DFT results

1. Ga2CoY (Cmcm, #63): r²SCAN maximum local moment m_max 0.92 Bohr magnetons, μ_0M 0.00 T, magnitude of the spin polarisation P at the Fermi energy 0.0 %, lowest energy among non-FM spin configurations, referenced to FM -14 meV per magnetic atom
2. Ir2EuAs2 (P4/nmm, #129): r²SCAN maximum local moment m_max 6.72 Bohr magnetons, μ_0M 0.00 T, magnitude of the spin polarisation P at the Fermi energy 0.0 %, lowest energy among non-FM spin configurations, referenced to FM -11 meV per magnetic atom